Simulation summary

crystal	symmetry	method	result
Mn$_{3}$Co$_{3}$Ni$_{2}$	Immm, orthorhombic	PBEsol	spin polarization near the Fermi level 33.72 %; polycrystalline shear modulus in the Voigt-Reuss-Hill approximation 78.17 GPa; aggregate Young's modulus Y (VRH) 207.6 GPa; maximum local spin moment 2.638 μ_B; Poisson's ratio ν$_{H}$ in the Hill approximation 0.328; isotropic aggregate V$_{P}$ 5.907 km s⁻¹
Co$_{2}$Ga$_{2}$Se$_{5}$	P$\bar{3}$m1, trigonal	HSE06	spin polarization near the Fermi level 100 %; maximum local spin moment 1.411 μ_B